{"formula": "rutile TiO2", "sg": "P42/mnm", "case": "Re on Ti's site, charge 0, spin 3/2, about D2h symmetry", "xc": "HSE06", "sum of O atomic spin populations [electrons]": 0.57, "sum of Re atomic spin populations [electrons]": 2.15, "sum of Ti atomic spin populations [electrons]": 0.29}
{"formula": "rutile tin dioxide", "case": "Pd on the Sn site, defect charge +1, electron spin 1/2, point symmetry close to C_2v", "xc": "r2SCAN on HSE06 geometries", "sum of O atomic spin populations [electrons]": 0.77, "sum of Pd atomic spin populations [electrons]": 0.25, "sum of Sn atomic spin populations [electrons]": -0.02}
{"formula": "quartz (silica)", "sg": "P3_221", "case": "Re on the Si site, q = +2, S = 1/2, approximately C2 symmetry", "xc": "r2SCAN on HSE06 geometries", "sum of O atomic spin populations [electrons]": 0.35, "sum of Re atomic spin populations [electrons]": 0.64, "sum of Si atomic spin populations [electrons]": 0.01}
{"formula": "baddeleyite (zirconia)", "case": "defect pair of the O vacancy and Si on the Zr site, S = 1/2 center of charge +1 and roughly C1 symmetry, on the O site coordinated by 3 Zr at 2.09 Å on average", "xc": "PBEsol on HSE06 geometries", "remark": "this charge is never the stable one", "sum of O atomic spin populations [electrons]": 0.31, "sum of Si atomic spin populations [electrons]": 0.01, "sum of Zr atomic spin populations [electrons]": 0.68}
{"formula": "tetragonal strontium titanate", "case": "Os on the Ti site, q = +3, S = 1/2, approximately C1 symmetry", "xc": "HSE06", "remark": "some of the distortion may be the host's own", "sum of O atomic spin populations [electrons]": 0.39, "sum of Os atomic spin populations [electrons]": 0.59, "sum of Sr atomic spin populations [electrons]": 0.01, "sum of Ti atomic spin populations [electrons]": 0.01}